Q: What does PBE+D3(BJ) give for AsSbSe₃ [R3m]?
A: The minimum optical phonon frequency ω_min at the Γ point (imaginary modes negative) is 57.32 1/cm.

Q: What does PBE give for BiGa2AlN4 [Pm]?
A: The minimum optical phonon frequency ω_min at the Γ point (imaginary modes negative) is 82.67 1/cm.

Task: estimate the PBEsol result for GeSi₅ [P3m1] (+1.5% (0001) biaxial strain).
Answer: minimum optical phonon frequency ω_min at the Γ point (imaginary modes negative) 81.56 1/cm

Task: estimate the PET-OMat-S (machine-learned potential) result for CoCd₃S₄ [Amm2].
Answer: minimum optical phonon frequency ω_min at the Γ point (imaginary modes negative) 45.24 1/cm